Calculations on the band of the O-H stretch of weakly hydrogen-bonded OH bonded to Hf and Si (one mode per cell) at the reacting site after the step O-HfBr3* + NH3 → O-HfBr2(NH2)* + HBr (earlier: HfBr4 binds at O-H and loses Br as HBr) on hydroxylated α-cristobalite SiO₂(101) (single silanols, 4.9 OH/nm²) (A_cell = 1.6 nm²) with r²SCAN+rVV10 (remark: the product may have lower forms) yield a mean length of the bonds involved in the stretch of 0.971 angstrom, a Cartesian interatomic force constant along the bond of 45.5 eV/Å² and a H···Br hydrogen bond distance of 2.69 angstrom.